DFT results

crystal	space group	system	functional	remark	result
Ti6Ir5	Cmmm	(010) surface, 6.3 Å film	r²SCAN	-	specific surface energy 2.01 J/m^2
ordered Ba0.75Ca0.25	-	thin film exposing the (110) face, about 14 Å thick	PBEsol	-	unit-cell edge length a 6.754 Å; b-axis length 9.373 Å; ⟨d_NN⟩ 3.971 Å; thickness between the outermost atoms 10.27 Å
As2Sb2SeTe2	P2_1/m	-	rVV10	-	volume per atom 29.2 A^3/atom
Au8CuGe2	C2/m	-	r²SCAN	without LO-TO splitting	highest optical phonon frequency at Γ 182 cm-1
Ta4WCr	P4/mmm	neutral W-on-Cr antisite, 24-atom cell	HSE06	-	D(E) averaged from about 0.4 eV below to about 0.4 eV above E_F 0.833 states/eV per atom
AlRu4Ti3	I4/mmm	(100) surface plane, 10.7 Å film	r²SCAN	-	⟨d_NN⟩ 2.562 Å; film thickness (nucleus to nucleus) 8.604 Å; shortest interatomic distance 2.514 Å
CaPt2Y	Amm2	(010) surface plane, 9.6 Å film	r2SCAN+SOC	-	work function φ 3.44 eV
EuPd3	Pm-3m	-	PBEsol	-	formation enthalpy -0.57 eV/atom
K2Ti2O5	C2/m	(010) surface, 7.5 Å film	HSE06	-	specific surface energy 0.54 J/m^2
Cu5Zn6	Immm	(010) surface plane, 9.4 Å film	SG4	doubtful	D(E) averaged from about 0.2 eV below to about 0.2 eV above E_F 0.306 states/eV per atom
SrSm2Al2O7	I4/mmm	N substituting for O (site 3 of 3), 14.3% N	PBEsol	-	total spin moment m_s of the cell 9 μ_B; maximum local spin moment 4.890 μ_B
Sc6SiZn5	Cmmm	-	HSE06	doubtful: it includes the strain energy of another functional's geometry	formation enthalpy -0.46 eV/atom
B2MgS4	I4/m	-	r²SCAN	-	formation enthalpy -0.75 eV/atom
AgGa4Zn7	P-3m1	neutral Zn vacancy defect (v_Zn) (site 2 of 4), 48-atom cell	r²SCAN	-	D(E) averaged from about 0.4 eV below to about 0.4 eV above E_F 0.313 states/eV per atom
In6GaSb7	P1	neutral Ga interstitial, 28-atom cell, from the pure elements	PBEsol	doubtful	energy of formation 1.01 eV
AlCuIrTi	F-43m	-	PET-OMAD-S (machine-learned potential)	-	bulk modulus B 179 GPa
AgPdY2	Fm-3m	-	PBEsol	-	D(E) averaged from about 0.4 eV below to about 0.4 eV above E_F 0.718 states/eV per atom
BaCo2Ge2	I4/mmm	(100) surface, 7.9 Å film	HSE06	doubtful: it includes the strain energy of another functional's geometry	specific surface energy 1.17 J/m^2
Cl3Gd2	C2/m	neutral Gd interstitial (Gd_i), 30-atom cell	MGGAC	-	total spin moment m_s of the cell 94 μ_B; maximum local spin moment 7.247 μ_B
Pb2SrTe3	P-3m1	-	LAK	-	computed E_g 1.76 eV
PrCoGe3	I4mm	-	SOGGA	-	magnetic moment 0.42 μB per atom
RbNa4I5	C2/m	neutral I vacancy (next to 4 Na and 2 Rb), 30-atom cell	PBE0	-	computed largest spacing between adjacent energy levels near the Fermi level 3.361 eV; computed energy gap between occupied and unoccupied states 1.111 eV; total spin moment m_s of the cell 1 μ_B; maximum local spin moment 0.037 μ_B
InMgYZn2	F222	-	MACE-MPA-0 (machine-learned potential)	-	formation enthalpy -0.29 eV/atom
Al2Li4S5Se3Tl2	P1	-	SCAN+rVV10	doubtful: it includes the strain energy of another functional's geometry	mixing energy relative to Li2TlAlSe4 and Li2TlAlS4 in the I-4 structure 2.502 meV atom⁻¹
Pt2CuIn4	R-3m	Ag substituting for Pt, 1 in 8	r²SCAN	-	unit-cell edge length a 4.318 Å; lattice parameter c 27.24 Å; mean dopant–neighbour distance over the 8 closest atoms 2.810 Å; ΔV/V (per-atom volumes) 0.730 %
AlCu3Y2Zn4	P-4m2	Pb substitutional on Al (Pb_Al), 1 in 4	WC	-	D(E) averaged from about 0.4 eV below to about 0.4 eV above E_F 0.538 states/eV per atom
Sr4ZnIn	-	(110) film, about 8 Å thick	HSE12+SOC	-	computed E_g 0.00 eV
BeSnPAs	I212121	Bi substituting for Sn, 1 in 10	WC	doubtful: the moment doesn't fit the electron count, so bands are partly filled on this k-mesh	total spin moment m_s of the cell 0.885 μ_B; maximum local spin moment 0.072 μ_B
Sn2GeSi	I-42d	neutral Ge vacancy, 32-atom cell, from the pure elements	MS1	doubtful: it includes the strain energy of another functional's geometry	energy of formation 1.97 eV
Co3Fe2Pt4	C2/m	Mn substitutional on Fe (Mn_Fe), 25% Mn	r²SCAN	-	D(E) averaged from about 0.4 eV below to about 0.4 eV above E_F 0.558 states/eV per atom; spin polarization near the Fermi level -50.11 %; total spin moment m_s of the cell 28.12 μ_B; maximum local spin moment 3.905 μ_B
NaO2Rb5Te	P4/mmm	neutral Na vacancy defect (v_Na), 36-atom cell	HSE06	-	computed largest spacing between adjacent energy levels near the Fermi level 0.632 eV; total spin moment m_s of the cell 1 μ_B; maximum local spin moment 0.553 μ_B
FeHf4	-	thin film exposing the (100) face, about 12 Å thick, with Zr for the outermost Hf	v2-sregTM	-	work function φ 3.64 eV